{"formula": "Zr2Se3S3", "sg": "Pm", "case": "sheet, 1 layer", "xc": "PBE0@PBE", "remark": "doubtful: the step to a band edge, which was taken from another method's bands, may not hold here", "computed energy band gap [eV]": 2.1}
{"formula": "PbO", "case": "isolated sheet", "xc": "DFT-PBEsol", "unit-cell parameter a [Å]": 3.972, "mean nearest-neighbor separation [Å]": 2.318, "vertical height h between the lowest and highest atoms [Å]": 2.389, "mean Pb–neighbor distance (4 nearest neighbors) [Å]": 2.318}
{"formula": "SiGe5N8", "sg": "Pm", "case": "neutral N vacancy (site 4 of 8), 28-atom cell", "xc": "PBEsol+D3", "remark": "doubtful: the moment doesn't fit the electron count, so bands are partly filled on this k-mesh", "total magnetization of the cell [μ_B]": 0.555, "max. atomic spin moment m_s [μ_B]": 0.111}
{"formula": "TiPtSi₂", "sg": "#31", "xc": "SevenNet-l3i5 (machine-learned potential)", "lowest q = 0 optical phonon frequency ν_opt (minus sign if imaginary) [1/cm]": 86.10}
{"formula": "HfTiS₄", "sg": "#10", "case": "isolated sheet, number of layers: 2", "xc": "SCAN", "E_vac − E_CBM [eV]": 5.8}
{"formula": "Ge₂SiC₃", "sg": "#8", "case": "(0 1 0) slab, 8.0 Å thick", "xc": "DFT (LDA)", "vacuum work function [eV]": 4.7}
{"formula": "Ta₂Nb₃N₅", "sg": "#38", "xc": "DFT-r2SCAN", "electronic density of states near the Fermi level (within about 0.4 eV) [states/eV per atom]": 0.077}
{"formula": "Al₂TeSe", "sg": "#160", "case": "isolated sheet, 1L", "xc": "r²SCAN+D3(BJ)", "remark": "doubtful", "E_vac − E_CBM [eV]": 3.7}
{"formula": "GaAlO3", "sg": "R-3", "case": "(10-11) surface, 12.2 Å film", "xc": "DFT (LDA)", "E_vac − E_CBM [eV]": 4.9}
{"formula": "VCr", "sg": "Pm-3m", "xc": "BLYP", "volume [Å³/atom]": 13}
{"formula": "Y₂CH₂", "sg": "#164", "xc": "LDA (VWN)", "electronic density of states near the Fermi level (within about 0.4 eV) [states/eV per atom]": 0.193}
{"formula": "W₂MoSi₆", "sg": "#71", "xc": "DFT (LDA)", "remark": "doubtful: it includes the strain energy of another functional's geometry", "E_form [eV/atom]": -0.5}
{"formula": "Al2NP", "sg": "R3m", "case": "Si substituting for Al (4-fold site), 1 in 26", "xc": "DFT-PBE", "unit-cell parameter a [Å]": 3.476, "cell length c [Å]": 17.44, "average distance from the dopant atom to the nearest neighboring atom [Å]": 1.807, "lattice volume change on a per-atom basis [%]": -0.612}
{"formula": "In2PAs", "sg": "R3m", "case": "(11-20) surface, 4.3 Å film", "xc": "DFT-HSE06", "computed energy band gap [eV]": 2.3}
{"formula": "In₂Al₂AsSb₃", "sg": "#38", "xc": "MACE-MPA-0 (machine-learned potential)", "volume [Å³/atom]": 31}
{"formula": "Cr2O3", "sg": "R-3c", "case": "Cl substituting for O, 1 in 24", "xc": "DFT-r2SCAN", "remark": "doubtful", "total magnetization of the cell [μ_B]": 0.136, "max. atomic spin moment m_s [μ_B]": 2.351}
{"formula": "Hf₂Zr₂N₃", "sg": "#160", "case": "with -0.8% equibiaxial strain parallel to (0001) in the ordered crystal's frame", "xc": "DFT-PBEsol", "remark": "doubtful", "electronic density of states near the Fermi level (within about 0.4 eV) [states/eV per atom]": 0.437}
{"formula": "3R-MoS2", "sg": "R3m", "case": "sheet, 2 layers", "xc": "HSE06@PBE", "remark": "doubtful", "E_vac − E_CBM [eV]": 3.9, "experimental value": "MoS2 (P63/mmc): electron affinity = 4 eV"}
{"formula": "NbWMo₂", "sg": "#65", "case": "(0 1 0) slab, 9.0 Å thick", "xc": "PET-OMat-S (machine-learned potential)", "E_surf [J m-2]": 2.7}
{"formula": "FeCo₂", "sg": "#164", "xc": "DFT-PBEsol", "electronic density of states near the Fermi level (within about 0.2 eV) [states/eV per atom]": 1.085, "Fermi velocity averaged over the Fermi surface [10⁵ m/s]": 2.895, "degree of spin polarisation around E_F [%]": -50.30, "max. atomic spin moment m_s [μ_B]": 2.328}
{"formula": "t-ZrO₂", "case": "(1 0 0) slab, 12.7 Å thick", "xc": "rigid-ion Morse (force field)", "remark": "doubtful", "E_surf [J m-2]": 2.5, "experimental value": "ZrO2 (tetragonal, P42/nmc): mean surface energy = 0.9 J/m² (nanostructure, surface enthalpy, nanocrystalline samples, area from XRD crystallite size, oxide melt solution calorimetry)"}
{"formula": "Sc₅InO₉", "sg": "#8", "xc": "DFT-r2SCAN", "m_h* (harmonic average over directions) [m_0]": 1.271}
{"formula": "Ag₃Sb", "sg": "#59", "case": "Pb_Ag center (site 1 of 2), Pb doping level: 4.17%", "xc": "DFT-PBEsol", "unit-cell parameter a [Å]": 4.850, "b [Å]": 6.024, "cell length c [Å]": 5.239, "avg. dopant–NN distance (12 neighbors) [Å]": 3.121, "lattice volume change on a per-atom basis [%]": 2.734}
{"formula": "pucherite (BiVO₄)", "case": "Bi_V[0] center, supercell size: 48 atoms", "xc": "DFT-r2SCAN", "computed max. energy gap near E_F [eV]": 2.196, "computed E_gap (HOMO-LUMO) [eV]": 2.196}